Q: What does r2SCAN meta-GGA give for monoclinic Lu₂O₃ [C2/m, No. 12]?
A: The stiffness coefficient c11 is 229 GPa, the stiffness coefficient c12 is 137 GPa, the stiffness coefficient c13 is 107 GPa, the stiffness coefficient c22 is 304 GPa, the stiffness coefficient c23 is 99.4 GPa and the stiffness coefficient c33 is 338 GPa.

Task: estimate the r2SCAN+rVV10 result for Ag₄SbSe₄ [C2/m, No. 12].
Answer: stiffness coefficient c44 4.4 GPa, stiffness coefficient c55 18.1 GPa, stiffness coefficient c66 25.5 GPa, stiffness coefficient c15 -14.6 GPa, stiffness coefficient c25 -10.6 GPa and stiffness coefficient c35 -10.5 GPa

Q: What does r2SCAN meta-GGA give for HfScSi₄ [Amm2, No. 38]?
A: The stiffness coefficient c44 is 101 GPa, the stiffness coefficient c55 is 112 GPa and the stiffness coefficient c66 is 126 GPa.

Task: estimate the r2SCAN meta-GGA result for AlHo₂ [Pnma, No. 62].
Answer: stiffness coefficient c44 41.4 GPa, stiffness coefficient c55 24.7 GPa and stiffness coefficient c66 44.7 GPa